When a neutral vacant platinum site (next to 2 Ir and 10 Pt) in IrPt7 [Fm-3m, #225] (32-atom cell) is calculated with r²SCAN+SOC, the density of electronic states g(E) within roughly 0.4 eV on either side of the Fermi level is 1.300 states/eV per atom.